According to r2SCAN, Rh₆Ni₂Nb in C2/m, monoclinic has an average QTAIM atomic volume of Nb of 11.8 Å³, an average QTAIM atomic volume of Ni of 11.0 Å³ and an average QTAIM atomic volume of Rh of 14.6 Å³. At the r2SCAN level, Na₃SiO₃(OH)·H₂O in P2₁/c, monoclinic shows an average QTAIM atomic volume of Na of 8.6 Å³, an average QTAIM atomic volume of H of 1.6 Å³, an average QTAIM atomic volume of Si of 2.9 Å³ and an average QTAIM atomic volume of O of 18.2 Å³. According to r2SCAN, Ba3Cu4As4 in C2/m has an average QTAIM atomic volume of Ba of 27.1 Å³, an average QTAIM atomic volume of Cu of 17.2 Å³ and an average QTAIM atomic volume of As of 27.7 Å³. At the r2SCAN level, Co₉Nb₂Sc in R-3m, rhombohedral shows an average QTAIM atomic volume of Sc of 10.6 Å³, an average QTAIM atomic volume of Nb of 14.5 Å³ and an average QTAIM atomic volume of Co of 12.8 Å³. According to r2SCAN+U, La2NiRuO6 in P21/c has an average QTAIM atomic volume of La of 17.3 Å³, an average QTAIM atomic volume of Ni of 8.4 Å³, an average QTAIM atomic volume of Ru of 10.4 Å³ and an average QTAIM atomic volume of O of 11.6 Å³. At the r2SCAN+rVV10 level, cubic perovskite cesium cadmium bromide shows an average QTAIM atomic volume of Cs of 38.8 Å³, an average QTAIM atomic volume of Cd of 16.5 Å³ and an average QTAIM atomic volume of Br of 36.8 Å³. At the r2SCAN+U level, Ir₃CoBa₂O₁₂ in C2/m, monoclinic shows an average QTAIM atomic volume of Ba of 26.6 Å³, an average QTAIM atomic volume of Co of 6.6 Å³, an average QTAIM atomic volume of Ir of 11.0 Å³ and an average QTAIM atomic volume of O of 12.3 Å³. At the r2SCAN level, SnAg₂BaGe in P4/nmm, tetragonal shows an average QTAIM atomic volume of Ba of 26.8 Å³, an average QTAIM atomic volume of Ag of 23.0 Å³, an average QTAIM atomic volume of Sn of 27.6 Å³ and an average QTAIM atomic volume of Ge of 23.4 Å³.